Within r2SCAN+D3(BJ), Mo₃ReS₈ (Imm2) is found to have a density of states within about 0.4 eV of the Fermi level of 0.228 states/eV per atom.
scandium monotelluride (P6₃/mmc) was studied in rSCAN, where its density of states within about 0.4 eV of the Fermi level equals 0.664 states/eV per atom.